TiMoN2 (P-6m2), C_N defect, 25% C-doped, under +0.8% (0001) epitaxial strain
functional: PBE
density of electronic states g(E) within roughly 0.4 eV on either side of the Fermi level: 0.457 states/eV per atom

Mo3CrN4 (P-3m1), Al_Cr defect, substituted fraction x = 1/4
functional: PBEsol
density of electronic states g(E) within roughly 0.4 eV on either side of the Fermi level: 0.457 states/eV per atom

TaWMo2Si8 (Pmmm), neutral V_Si defect (next to 4 Mo, 5 Si and 1 Ta), 24-atom simulation cell
functional: AM05
density of electronic states g(E) within roughly 0.4 eV on either side of the Fermi level: 0.349 states/eV per atom

VMn3O8 (R-3m)
functional: PBE
density of electronic states g(E) within roughly 0.4 eV on either side of the Fermi level: 0.306 states/eV per atom
DOS spin polarization near EF: 35.08 %
maximum site-projected spin moment: 2.842 μ_B

TiInO3 (R3c)
functional: LAK
density of electronic states g(E) within roughly 0.4 eV on either side of the Fermi level: 0.418 states/eV per atom
DOS spin polarization near EF: 78.14 %
maximum site-projected spin moment: 0.659 μ_B

HfZr4C2N3 (Cm)
functional: PBE
density of electronic states g(E) within roughly 0.4 eV on either side of the Fermi level: 0.238 states/eV per atom

TaMo3S8 (P-6m2), N substituting for S (site 4 of 4), 4.17% N
functional: rev-vdW-DF2
density of electronic states g(E) within roughly 0.4 eV on either side of the Fermi level: 0.190 states/eV per atom

KCd13 (Fm-3c)
functional: revPBE
remark: doubtful: the k-mesh, or the interpolation on it, may be too coarse
density of electronic states g(E) within roughly 0.4 eV on either side of the Fermi level: 0.231 states/eV per atom

SrPbNb2O6 (Fm-3m)
functional: r²SCAN+rVV10
density of electronic states g(E) within roughly 0.4 eV on either side of the Fermi level: 0.292 states/eV per atom

TaMo2CrN4 (P-6m2), neutral V_Cr defect, 32-atom simulation cell
functional: PBEsol
density of electronic states g(E) within roughly 0.4 eV on either side of the Fermi level: 0.393 states/eV per atom

K2Bi3Pb (R-3m)
functional: LDA
remark: doubtful: the k-mesh, or the interpolation on it, may be too coarse
density of electronic states g(E) within roughly 0.4 eV on either side of the Fermi level: 0.394 states/eV per atom

TaSiC2 (P3m1), Al_Si defect (site 2 of 3), substituted fraction x = 1/12
functional: r2SCAN
remark: doubtful
density of electronic states g(E) within roughly 0.4 eV on either side of the Fermi level: 0.209 states/eV per atom